DFT results

| Compound | Symmetry | Case | Functional | Share of the lattice thermal conductivity that is tunnelling between modes at 300 K by the Boltzmann equation in a learned potential [%] | Share of the heat-carrying phonons' scattering that is by four-phonon collisions at 300 K by the Boltzmann equation in a learned potential [%] | Free path beyond which half of the heat is carried at 300 K by the Boltzmann equation in a learned potential [nm] |
|---|---|---|---|---|---|---|
| LaThN2Br | P3m1 | temperature: 300 | Boltzmann equation in PET-MAD, on a structure that the potential relaxed and DFT didn't | 1 | 10 | 41.3 |